Computed values

Cr0.5Ti0.5N [Fm-3m, cubic], randomly mixed alloy by DFT-r2SCAN -> E_form -1.4 eV/atom
Bi1.5Ir0.5Te3 [R-3m, rhombohedral], randomly mixed alloy by r2SCAN+rVV10 -> E_form -0.2 eV/atom
HfS1.481Te0.519 [P-3m1, trigonal], randomly mixed alloy by r2SCAN+rVV10 -> E_form -1.6 eV/atom
Ta0.75W0.25Se2 [P6_3/mmc, hexagonal], randomly mixed alloy by r2SCAN+rVV10 -> E_form -0.9 eV/atom
CaBi4O9 [P2/c, monoclinic] by DFT-r2SCAN -> E_form -1.4 eV/atom
Hf0.75Zr0.25Se3 [P2_1/m, monoclinic], randomly mixed alloy by r2SCAN+rVV10 -> E_form -1.2 eV/atom
ScNi0.5Pd1.5Sn [Fm-3m], random alloy by DFT-r2SCAN -> E_form -0.8 eV/atom
BAs0.969N0.031 [F-43m, cubic], randomly mixed alloy by DFT-r2SCAN -> E_form -0.1 eV/atom
Gd3Bi0.5Sb0.5O3 [C2/m, monoclinic], randomly mixed alloy by DFT-r2SCAN -> E_form -3.0 eV/atom
MgVO3 [Cmcm] by r2SCAN+U -> E_form -2.7 eV/atom
CaAg2RhCl8 [P2/m, monoclinic] by r2SCAN+rVV10 -> E_form -1.2 eV/atom
Sc6SiS5 [C2/m, monoclinic] by DFT-r2SCAN -> E_form -1.9 eV/atom
TiAs2O7 [C2/c] by DFT-r2SCAN -> E_form -1.9 eV/atom
VNiP [Pnma] by DFT-r2SCAN -> E_form -0.8 eV/atom
CaV1.75Sc0.25O4 [P21/c], random alloy by r2SCAN+U -> E_form -2.9 eV/atom
ScSb0.5As0.5 [Fm-3m], random alloy by r2SCAN+rVV10 -> E_form -1.3 eV/atom
HfTeSe4 [P2/m] by r2SCAN+rVV10 -> E_form -0.8 eV/atom
SrNiF6 [R-3m, rhombohedral] by r2SCAN+U -> E_form -2.7 eV/atom
Pb0.886Ge0.114Te [Fm-3m, cubic], randomly mixed alloy by r2SCAN+rVV10 -> E_form -0.4 eV/atom
Cu2Sb2Se5 [C2/m, monoclinic] by r2SCAN+rVV10 -> E_form -0.2 eV/atom
MgCdTe2 [I-42d, tetragonal] by r2SCAN+rVV10 -> E_form -0.8 eV/atom
CoTi4S8 [C2/m, monoclinic] by DFT-r2SCAN -> E_form -1.4 eV/atom
BaMnP2O7 [P2_1/c, monoclinic] by r2SCAN+U -> E_form -2.8 eV/atom
CuMg4O5 [I4/mmm] by DFT-r2SCAN -> E_form -2.5 eV/atom
ε-Co3N by DFT-r2SCAN -> E_form 0.2 eV/atom
HfS0.481Te1.519 [P-3m1, trigonal], randomly mixed alloy by r2SCAN+rVV10 -> E_form -1.2 eV/atom
V1.5Cr0.5WO6 [P42/mnm], random alloy by r2SCAN+U -> E_form -2.4 eV/atom
Ta1.5Cr0.5AlC [P63/mmc], random alloy by DFT-r2SCAN -> E_form -0.4 eV/atom
KReO2F4 [P-421m] by r2SCAN+rVV10 -> E_form -2.4 eV/atom
Ca4GaN [Cmcm] by r2SCAN+rVV10 -> E_form -0.6 eV/atom
ScInSi2O7 [C2/m, monoclinic], randomly mixed alloy by DFT-r2SCAN -> E_form -3.0 eV/atom
CaCu2O3 [Pmmn, orthorhombic] by DFT-r2SCAN -> E_form -1.6 eV/atom